Simulation summary

rev-vdW-DF2 run on tetragonal PbSn5O6 in P4mm finished: calculated VBM–CBM gap = 0.34 eV
LAK run on scotlandite (PbSO3), +2.25% (010) biaxial strain finished: conduction-band effective mass = 0.65 m₀